Computed values

| Formula | Space group | Functional | Result |
|---|---|---|---|
| barium nickel fluoride BaNi₂F₆ | P3̄1m | r2SCAN+U | site moments (Ni) 1.75 μB; site moments (F) 0.06 μB |
| AcLa₂O₄Br | P4/mmm | r²SCAN | formation energy -3.50 eV/atom |
| C₁₈H₅F₅ | P1̄ | r2SCAN+rVV10 | electron mass (at 28° from [011]) 6.3 m_e; electron mass (at 2° from a) 8.8 m_e |
| C₁₀H₁₄Cl₆Ga₂S₂ | C2/c | r2SCAN+rVV10 | field gradient Vzz (Ga) 3.53 ×10²¹ V/m²; field gradient's asymmetry (Ga) 0.40; quadrupole coupling size (Ga) 14.6 MHz; highest NQR line (Ga) 7.49 MHz; field gradient Vzz (S) -17.2 ×10²¹ V/m²; field gradient's asymmetry (S) 0.66 |